Computed values

## rearranged, initially bare m-ZrO2(001) slab with O replaced at an areal density of 2.8 nm⁻² by 2 F per O, 1.07 nm² cell
r²SCAN+rVV10 results
number of severed backbonds in the slab cell: 0

## Ir(100) + 3.4 F/nm² (adsorbed on the bare surface), 1.18 nm² cell
r²SCAN+rVV10 results
number of severed backbonds in the slab cell: 0

## initially bare tetragonal SrTiO3(001), SrO-ended, after replacing 2.5 O per nm² by 2 F each, 1.21 nm² cell
r²SCAN+rVV10 results
number of severed backbonds in the slab cell: 0

## GaN(10-10), with one F on each top Ga and one H on each top N, after replacing 6.1 N per nm² by 3 F each, 0.99 nm² cell
r²SCAN+rVV10 results
number of severed backbonds in the slab cell: 0

## bare ZrN(100) following fluorine adsorption, 4.8 × 10¹⁴ cm⁻² F added, 0.84 nm² cell
r²SCAN+rVV10 results
number of severed backbonds in the slab cell: 0

## initially bare α-MoO3(010) slab carrying 7.0 adsorbed HCl per nm², 1.29 nm² cell
r²SCAN+rVV10 results
remark: a rebuilt layer, which a real surface needn't reach; the slab may be too thin
number of severed backbonds in the slab cell: 8

## initially bare rutile GeO2(110), after replacing 1.9 O per nm² by S, 1.07 nm² cell
r²SCAN+rVV10 results
remark: sensitive to the slab's thickness
number of severed backbonds in the slab cell: 0

## bare InP(110) following iodine adsorption, 8.2 × 10¹⁴ cm⁻² I added, 1.47 nm² cell
r²SCAN+rVV10 results
remark: a rebuilt layer, which a real surface needn't reach
number of severed backbonds in the slab cell: 8

## Al(100) + 6.3 I/nm² (adsorbed on the bare surface), 1.27 nm² cell
r²SCAN+rVV10 results
remark: a rebuilt layer, which a real surface needn't reach
number of severed backbonds in the slab cell: 28

## initially bare MgO(100), after replacing 5.7 O per nm² by 2 Br each, 1.41 nm² cell
r²SCAN+rVV10 results
remark: a rebuilt layer, which a real surface needn't reach
number of severed backbonds in the slab cell: 7

## diamond(111), with one H on each top C atom, after replacing 18.3 H per nm² by Cl, 0.88 nm² cell
r²SCAN+rVV10 results
remark: a rebuilt layer, which a real surface needn't reach
number of severed backbonds in the slab cell: 16